Q: What does DFT (PBEsol) give for DySnO (P4/nmm) (remark: not the ground state)?
A: The volume is 20 Å³ per atom.

Task: estimate the hybrid DFT (HSE06) result for CuHg2AlTe4 (Pmn21) (-3% uniaxial strain along [100]).
Answer: calculated smallest direct gap 0.859 eV and median energy of the optical transitions 4.210 eV

Task: estimate the DFT-LDA result for rhombohedral dibismuth tritelluride (+2.4% [0001] uniaxial strain, lateral dimensions fixed) (remark: doubtful: the gap is so narrow that the bands may be inverted).
Answer: electron effective mass 0.08 electron masses
When unstrained Bi2Te3 (tetradymite, R-3m) is measured, the electron mass is 0.58 m_e (density-of-states).

Q: What does DFT (r2SCAN) give for Al₂Rh₄FeAg (P4/mmm, #123)?
A: The magnetic moment is 0.6 μB per atom.